Calculated properties

According to r²SCAN shifted to the HSE06 gap, triclinic Sr2ZnIrO6 (P-1, #2) has an index of refraction at 589 nm along a principal axis tilted 14° from a of 2.95, a real part of the refractive index for E ∥ b at 589 nm of 2.96 and a refractive index (589 nm, 35° from c) of 3.18.

At the r²SCAN+rVV10 shifted to the HSE06 gap level, monoclinic SrBiBSe4 (C2/m, #12) shows an index of refraction at 589 nm along a principal axis tilted 42° from a of 2.76, a refractive index (589 nm, 29° from c) of 3.21 and a real part of the refractive index for E ∥ b at 589 nm of 3.76.

According to r²SCAN shifted to the HSE06 gap, orthorhombic Sr2SnSe3F2 (Pnma, #62) has a refractive index n_a at 589 nm of 2.42, a real part of the refractive index for E ∥ b at 589 nm of 2.52 and a n_c(589 nm) of 2.34.

According to r²SCAN+rVV10 shifted to the HSE06 gap, monoclinic TeS2O8 (C2/m, #12) has a real part of the refractive index for E ∥ b at 589 nm of 1.82, a refractive index (589 nm, 44° from c) of 2.05 and an index of refraction at 589 nm along a principal axis tilted 31° from a of 2.22.

At the r²SCAN shifted to the HSE06 gap level, CaBi7Ti6O24 (P1) shows a real part of the refractive index at 589 nm with the electric field 45° off the b axis of 2.56, a refractive index (589 nm, 35° from c) of 2.61 and an index of refraction at 589 nm along a principal axis tilted 35° from a of 2.74.

At the r²SCAN+rVV10 shifted to the HSE06 gap level, rhombohedral BiAlO3 (R-3, #148) shows an ordinary refractive index at 589 nm of 2.11 and a n_c(589 nm) of 2.03.

At the r²SCAN shifted to the HSE06 gap level, orthorhombic Sr2BeZrS5 (Cmc2_1, #36) shows a refractive index n_a at 589 nm of 2.71, a real part of the refractive index for E ∥ b at 589 nm of 2.67 and a n_c(589 nm) of 2.51.

At the r²SCAN+rVV10 shifted to the HSE06 gap level, K3Pb2US6 (C2/m) shows a refractive index n for 589 nm light polarised normal to (001) of 2.37, a real part of the refractive index for E ∥ b at 589 nm of 2.69 and a refractive index n_a at 589 nm of 2.70.

According to r²SCAN shifted to the HSE06 gap, Sm3CoAlS7 (P63) has an ordinary refractive index at 589 nm of 2.58 and a n_c(589 nm) of 3.01.

According to r²SCAN+rVV10 shifted to the HSE06 gap, C9H6Cl4N4O2 (P-1) has a real part of the refractive index at 589 nm with the electric field 10° off the b axis of 1.44, a n(589 nm) nearly ⊥ ab of 1.83 and an index of refraction at 589 nm along a principal axis tilted 13° from a of 2.05.

According to r²SCAN+rVV10 shifted to the HSE06 gap, trigonal CsLaSnI6 (P312, #149) has an ordinary refractive index at 589 nm of 2.17 and a n_c(589 nm) of 2.11.

At the r²SCAN+U shifted to the HSE06 gap level, tetragonal CuFeCrO4 (P4_122, #91) shows an ordinary refractive index at 589 nm of 3.01 and a n_c(589 nm) of 3.16.

According to r²SCAN shifted to the HSE06 gap, triclinic Cs3MnO3 (P-1, #2) has a real part of the refractive index at 589 nm with the electric field 40° off the b axis of 1.83, an index of refraction at 589 nm along a principal axis tilted 22° from a of 1.94 and a refractive index (589 nm, 48° from c) of 1.97.

According to r²SCAN shifted to the HSE06 gap + spin-orbit coupling, RbLiMgPo2 (I-4m2) has an ordinary refractive index at 589 nm of 2.74 and a n_c(589 nm) of 2.73.

According to r²SCAN+rVV10 shifted to the HSE06 gap, tetragonal Cs2AuHgCl (P4/nmm, #129) has an ordinary refractive index at 589 nm of 2.63 and a n_c(589 nm) of 3.49.

At the r²SCAN+rVV10 shifted to the HSE06 gap level, C8H2Ni2O6 (R3m) shows an ordinary refractive index at 589 nm of 1.48 and a n_c(589 nm) of 1.51.

At the r²SCAN shifted to the HSE06 gap level, monoclinic Pu2Cl3F2 (C2/m, #12) shows a refractive index (589 nm, 36° from c) of 1.66, an index of refraction at 589 nm along a principal axis tilted 31° from a of 1.98 and a real part of the refractive index at 589 nm with the electric field 40° off the b axis of 2.07.

At the r²SCAN+rVV10 shifted to the HSE06 gap level, monoclinic AuAsSe (P2_1/c, #14) shows a refractive index (589 nm, 41° from c) of 3.05, an index of refraction at 589 nm along a principal axis tilted 21° from a of 4.99 and a real part of the refractive index for E ∥ b at 589 nm of 6.03.

According to r²SCAN shifted to the HSE06 gap, hilgardite-1A (Ca2B5O9Cl·H2O) has a real part of the refractive index at 589 nm with the electric field 38° off the b axis of 1.64, a refractive index (589 nm, 54° from c) of 1.64 and an index of refraction at 589 nm along a principal axis tilted 16° from a of 1.68.

According to r²SCAN+rVV10 shifted to the HSE06 gap, trigonal KNdCdCl6 (P-31c, #163) has an ordinary refractive index at 589 nm of 1.73 and a n_c(589 nm) of 1.71.

According to r²SCAN+U+rVV10 shifted to the HSE06 gap, KYFeCl6 (C2) has a refractive index (589 nm, 7° from c) of 1.71, a refractive index at 589 nm nearly parallel to a* of 1.74 and a real part of the refractive index for E ∥ b at 589 nm of 1.75.

According to r²SCAN shifted to the HSE06 gap, CsZnBe3F9 (P-6c2) has an ordinary refractive index at 589 nm of 1.39 and a n_c(589 nm) of 1.38.

At the r²SCAN shifted to the HSE06 gap + spin-orbit coupling level, tetragonal BiAl2Se4 (P4/nnc, #126) shows an ordinary refractive index at 589 nm of 3.45 and a n_c(589 nm) of 3.24.

According to r²SCAN shifted to the HSE06 gap, monoclinic CdBe2F6 (C2/c, #15) has a n(589 nm) nearly ⊥ ab of 1.39, a real part of the refractive index for E ∥ b at 589 nm of 1.39 and an index of refraction at 589 nm along a principal axis tilted 5° from a of 1.40.